compound & space group & case & theory & density of states within about 0.2 eV of the Fermi energy [states/eV per atom] \\
\hline
rock-salt HfN & Fm-3m & (110) surface, 9.5 Å film & GGA-PBE & 0.408 \\